orthorhombic ZrPd in Cmcm | r2SCAN meta-GGA | volume 19.0 Å³ per atom